We ran transition-state theory on HSE06//r2SCAN+rVV10 with r2SCAN+rVV10's prefactor on a single Cl adatom on monolayer MoSe2 (remark: the same calculation in r2SCAN+rVV10 missed its lab check on barriers) and found that its hop frequency per pathway in the easiest direction at 25 °C is 6.7e+06 s⁻¹, its hop frequency per pathway in the easiest direction at 100 °C is 7e+07 s⁻¹, its hop frequency per pathway in the easiest direction at 250 °C is 1e+09 s⁻¹ and its hop frequency per pathway in the easiest direction at 400 °C is 4.5e+09 s⁻¹.

We ran r2SCAN on HSE06 geometries on the (Hf_Zr + Ti_Zr) complex in monoclinic ZrO₂ (P2₁/c) (charge -1, spin 1/2, about C1 symmetry, nucleus: Hf with 7 O at 2.07 to 2.26 Å, part of the defect, 3.43 Å from the atom with the most spin) (remark: hardly checked against measurements for such a metal; the isotropic part lacks core polarization) and found that its isotropic hyperfine coupling constant of ¹⁷⁷Hf is -0.40 MHz and its dipolar ¹⁷⁷Hf hyperfine coupling constant T (A∥ = a_iso + 2T) is 0.04 MHz.

When diffusion of the pair of substitutional Zr and a vacancy on Si sites along the (112)[1-10] symmetric tilt grain boundary in C11b WSi2 is calculated with RPBE (remark: not checked against measurements), the segregation energy referenced to the identical defect in bulk WSi₂ (negative values favor segregation) is -2.86 eV.

When dissolved Au in TiB2 (P6/mmm) (rich limits set by the pure elements or spontaneous vacancies, ignoring other compounds) is calculated with RPBE on r2SCAN geometries (remark: the same calculation in r2SCAN missed its lab check; may not be converged with the cell's size; this route is in doubt), the equilibrium activation energy for diffusion by the Ti vacancy mechanism, relative to its most stable site (Ti-rich limit) is 11.56 eV and the B-rich equilibrium activation enthalpy of diffusion via V_Ti, with its most stable site as the zero of energy is 6.32 eV.

We ran PBEsol ΔSCF on r2SCAN+rVV10 geometries on a C atom (in C6H18N3Ti; bonded to 3 H and N; one of 6 alike) of the adsorbed product of the step Ti(NMe2)4 → Ti(NMe2)3* + NMe2* on clean Pt(111) surface (surface coverage 0.94 nm⁻²) (remark: its lab check passed, but had no case like this; the program warned about the relaxation's electronic state; the product may have lower forms) and found that its C 1s core-level binding energy (CLBE, Fermi-level reference, aligned to one measured peak) is 285.16 eV.

When a surface O atom (bonded to 3 Ir, and to Mo of the adsorbate; 0.1 Å below the adsorbate-free surface's top heavy atom) beside intact adsorbed MoOCl4 on Ir(111)-(2×2) with 0.25 ML of O in fcc sites (surface coverage 0.98 nm⁻²) is calculated with r2SCAN on r2SCAN+rVV10 geometries (remark: at best metastable, as a reacted form is lower), the Bader charge on O in the ground state is -0.94 e and the final-state Bader charge of O, including the core-hole charge is -0.69 e.

We ran r2SCAN+rVV10 on the band of the umbrella of CH3 bonded to C (one mode per cell) at the reacting site after the step O-MoCl4* + AlEt3 → O-MoEtCl3* + AlEt2Cl (earlier: MoCl5 binds at O-H and loses Cl as HCl) on α-cristobalite SiO2(101) with 4.9 single silanols per nm² (1.6 nm² cell) (remark: not checked against measurements; the product may have lower forms) and found that its out-of-plane IR intensity per cell is 4.5 km/mol.

We ran HSE06 on r2SCAN geometries on SiC (polytype 3C, space group F-43m, dopant Be, Si-site dopant occupancy 3.12%, concentration 1.5×10²¹ cm⁻³) (neutral impurities periodically arranged on sites of 3m symmetry, undoped crystal's r2SCAN cell dimensions, no spin-orbit interaction) (remark: not checked against measurements; another form is close in energy, and other methods may prefer it; its carriers are neither clearly free nor bound; the valence band edge is ill-defined) and found that its shift of the lowest minority-spin VBM-derived level upon doping is -0.469 eV, its spectral weight of the lowest VBM-derived level (minority spin) is 12 %, its ΔE on doping, 2nd-lowest split VBM level (minority spin) is -0.167 eV, its minority-spin spectral weight carried by the second-lowest level arising from the splitting of the valence band maximum (VBM) is 25 %, its minority-spin shift upon doping of the 3rd-lowest valence-band-edge sublevel is 0.358 eV and its percentage spectral weight of the third-lowest split VBM level, minority spin is 54 %.

When the reaction N2H4 → NHNH2* + H* (dissociative adsorption) on clean GaN(10-10) (cell cross-section 0.99 nm² parallel to the surface) is calculated with RPBE//r2SCAN+rVV10 (remark: r2SCAN+rVV10 missed its lab check on barriers), the ΔE‡ (from the adsorbed state) is 0.13 eV, the saddle-point energy relative to the separated reactants is -1.06 eV and the reverse reaction barrier is 0.59 eV.

We ran HISS on a vacant Si site near the interface of SiO₂ on 4H-SiC(1-100) (in 4H-SiC, d = 1.9 Å from interface 1, site CN = 4 (C)) (remark: one site in one model; shallow levels aren't counted; the defect moves or rebonds away from this site; its rebonding leaves an atom further out short of a bond; a broken-symmetry spin state) and found that its stable charge state at the VBM of 4H-SiC is 2 e and its stable charge state at the CBM of 4H-SiC is -3 e.

We ran r2SCAN+rVV10 on a surface O atom (bonded to H and 2 Al, and to Al of the adsorbate; donating 2 H bonds to O; 0.1 Å below the adsorbate-free surface's top heavy atom; one of 2 alike) beside the adsorbed product of the step O-AlH2(NEtMe2)* + H2O → O-AlH(OH)(NEtMe2)* + H2 (earlier: AlH3(NEtMe2) binds at O-H and loses H as H2) on hydroxylated α-Al₂O₃ (0001) facet with bridge-bonded OH at a surface concentration of 15.3/nm² (surface coverage 0.73 nm⁻²) (remark: the product may have lower forms) and found that its oxygen–hydrogen bond length is 0.98 angstrom, its smallest bonded O–Al distance is 1.83 angstrom, its max. O-Al bond distance is 2.01 angstrom, its surface–adsorbate O–Al bond length is 1.98 angstrom and its d_min(H···O) as H-bond donor is 2.02 angstrom.

When the reaction O-H* + SiCl4 → O-SiCl3* + HCl (first ligand exchange) on Ge(100)-(2×1), with one OH and one H on each dimer, and every OH on the same side of the row (1.28 nm² cell) is calculated with transition-state theory on RPBE//r2SCAN+rVV10 (remark: r2SCAN+rVV10 missed its lab check on barriers; this method's largest rise lies between other states), the log10 of the reaction rate per free site in s⁻¹ from the gas at 1 Torr and 100 °C is -13.9, the log10 of the reaction rate per free site in s⁻¹ from the gas at 1 Torr and 200 °C is -10.7, the log10 of the reaction rate per free site in s⁻¹ from the gas at 1 Torr and 300 °C is -8.7 and the log10 of the reaction rate per free site in s⁻¹ from the gas at 1 Torr and 400 °C is -7.2.